Crystal, Space group, Method, Result
monoclinic HfSnS4, No. 11, TASK, mean electron mass 0.96 m_e
rhombohedral ordered Ir3Te1.5S0.5, No. 146, PET-OMAD-S (machine-learned potential), highest zone-centre vibration of the computed cell 250.3 cm⁻¹